Simulation summary

At the r²SCAN+rVV10 level, the SF6/TiN(100) adsorption system with a bare substrate (coverage 0.86 per nm², reacted: split into SF2 (unbound) and 4 × F (on Ti), 4 S-F bonds opened) shows a Bader net charge of the original adsorbate of -2.57 e and a change in surface work function due to the adsorbate of 2.34 eV.

At the RPBE//r²SCAN+rVV10 level, the reaction Al (second layer) + Ge (top layer) → Al (top layer) + Ge (second layer) (direct exchange between the top two layers; the two bonded atoms swap places directly, with no adatom or vacancy to help) on 2×1-reconstructed clean Ge(001) (lateral cell area of 2.56 nm²) (remark: not checked against measurements) shows a reaction energy of -0.33 eV.

According to ωB97M-V//r²SCAN+rVV10, the ligand transfer O* + NbF5 → O-NbF4* + F*, which hands F to a top Mg atom (originally bonded to 5 O) on MgO (100) surface, no adsorbates (A = 1.41 nm² per surface cell) (remark: not checked against measurements; other bonds change too) has a reaction energy from the separated reactants to the product, at the best site found of -4.07 eV.

At the r²SCAN with semicore states level, an O atom (bonded to 3 In at 2.07 to 2.19 Å) in amorphous 10:1:1 indium-gallium-zinc oxide (pristine, quenched model 2) (remark: such values missed their lab check; a learned potential made the glass) shows an electric quadrupole coupling constant C_Q of the O-17 nucleus of 3.25 MHz.

At the GGA-PBEsol level, L12 Al3Sc Σ5 (310)[001] STGB containing Cl substituted for Sc (solute coverage 0.95 atoms/nm²) (remark: not checked against measurements) shows a minimum E_seg with respect to an equivalent bulk Al3Sc site (negative if bound) of -1.51 eV.

According to PBE0-D3(BJ)//ωB97X-D3(BJ), the gas-phase dissociative electron attachment e⁻ + ZnMeEt → ZnMe⁻ + C2H5 (remark: not checked against measurements) has a thermochemical threshold E_th(0 K) of 1.99 eV.

At the GGA-PBEsol level, wurtzite Al0.75Sc0.25N with Si on 6.25% of the cation sites and compensating vacancies on 2.08% of the cation sites ((0001) film at +1% biaxial strain, one quasi-random Al32Sc12Si3N48 cell, single domain) (remark: not checked against measurements) shows a C11 of 294 GPa, a C12 of 132 GPa, a C13 of 115 GPa, a C33 of 192 GPa and a C44 of 100 GPa.

According to r²SCAN with half a core hole, an O atom (neighbours Ga at 1.94 Å (which has 5 O), Ga at 2.00 Å (5 O), In at 2.18 Å (5 O), In at 2.22 Å (6 O)) in amorphous 4:2:3 indium-gallium-zinc oxide (pristine, quenched model 1, 1 eV broadening, energies calibrated against the measured ZnO peak) (remark: not checked against measurements; a learned potential made the glass) has an O K-edge absorption cross section at the 1st of 4 peaks of 0.84 Mb, an O K-edge XAS peak cross-section (peak 2 of 4) of 0.95 Mb, an O K-edge XANES peak cross-section (peak 3 of 4) of 1.08 Mb and a photoabsorption cross-section σ at O K-edge peak 4 of 4 of 0.43 Mb.

According to rev-vdW-DF2, the elementary step SiBrCl* + * → SiCl* + Br* on NbSi2(10-12) with Si termination (remark: not checked against measurements) has a reaction energy with each species adsorbed separately of -0.97 eV.

According to HSE06 on r²SCAN geometries, an O atom (bonded to 2 In and 1 Ga at 1.84 to 2.17 Å) in amorphous 2:2:1 indium-gallium-zinc oxide (pristine, quenched model 4) (remark: such values missed their lab check; a learned potential made the glass) has an electric quadrupole coupling constant C_Q of the O-17 nucleus of 4.59 MHz.

According to r²SCAN+rVV10, a freestanding (101)-oriented tetragonal HfO2 (P42/nmc) thin film with a thickness of 5 cation layers (Miller indices referred to a 3.6 × 3.6 × 5.2 Å cell, 4 HF adsorbed per 45 Å² surface cell on each side) (remark: not checked against measurements; it may have no barrier to the lower form; sensitive to the arrangement of H; only metastable) has an abs(E_vac(top face) − E_vac(bottom face)) of 0.06 eV and a change in ionization potential relative to the bare film (from the bulk VBM, averaged over both surfaces) of -1.04 eV.

At the PBE0-D3(BJ) on r²SCAN+rVV10 geometries level, the reaction Si-H + HF → Si-F + H2 of one molecule with one Si-H bond in Si40C44H60 model of a-SiC:H at 42 at% H (attack at Si bearing 1 H and 3 C, leaving H attached to 1 Si, one 1.48 Å bond chosen as representative) (remark: the same calculation in r2SCAN+rVV10 missed its lab check on reaction energies; the glass is a bond-switching model) shows a reaction energy (relative to the gas-phase molecule and pristine glass, by-product in the gas phase, negative if exothermic) of -1.06 eV.

According to PBE0-D3(BJ)//ωB97X-D3(BJ), the gas-phase dissociation SiCl3(NHtBu) → SiCl3 + NHtBu (remark: not checked against measurements) has a bond strength (BDE, 0 K) of 4.28 eV.

At the DFT-LDA level, Zn-Ta co-doped wurtzite GaN with 8.33% Zn and 4.17% Ta on the cation sites (unstressed, disorder represented by a single Ga42Zn4Ta2N48 quasirandom cell) (remark: the same calculation in r2SCAN+rVV10 missed its lab check) shows a high-frequency relative permittivity ε_∞ perpendicular to c of 5.93 and an ε_∞,∥ of 6.12.

According to r²SCAN+rVV10 on rev-vdW-DF2 geometries, an ordered monolayer of the sulfonic acid C18H38O3S (R-SO3H → RSO3* + ½ H2, R = octadecyl) on pristine (110) facet of Mo (packing density 4.77 molecules/nm², 1 per supercell) (remark: not checked against measurements) has a ΔE_rxn per molecule (vs uncoated surface + gas, negative if favourable) of -4.25 eV and a bare-substrate work function of 4.76 eV.

According to rev-vdW-DF2, Sb substituting for one Si atom at a depth of 0.5 Å in Si-terminated tetragonal MoSi2(112) (remark: this method missed its lab check on pure metals) has a substitution energy of Sb for Si (Sb referenced to gas-phase SbH3 minus 3/2 H2, Si to solid Si) of -1.54 eV and an energy of segregation from the corresponding site 4.4 Å deep to this site (negative if favorable) of -1.82 eV.